Task: estimate the r2SCAN+rVV10 result for KScGeBr<sub>6</sub> [P-31c].
Answer: mean Bader charge on potassium atoms 0.86 e, mean Bader charge on scandium atoms 1.92 e, mean Bader charge on germanium atoms 1.04 e and mean Bader charge on bromine atoms -0.64 e

Task: estimate the r²SCAN result for La<sub>2</sub>RuPt<sub>3</sub>As<sub>4</sub> [P-4m2].
Answer: mean Bader charge on lanthanum atoms 1.64 e, mean Bader charge on ruthenium atoms -0.24 e, mean Bader charge on platinum atoms -0.83 e and mean Bader charge on arsenic atoms -0.14 e

Task: estimate the r2SCAN+rVV10 result for C<sub>17</sub>H<sub>12</sub>N<sub>2</sub>O [P-1].
Answer: mean Bader charge on carbon atoms 0.17 e, mean Bader charge on hydrogen atoms 0.07 e, mean Bader charge on oxygen atoms -1.16 e and mean Bader charge on nitrogen atoms -1.27 e

Q: What does r²SCAN give for Hf<sub>2</sub>ON<sub>2</sub> [P2<sub>1</sub>/m]?
A: The mean Bader charge on hafnium atoms is 2.48 e, the mean Bader charge on oxygen atoms is -1.31 e and the mean Bader charge on nitrogen atoms is -1.83 e.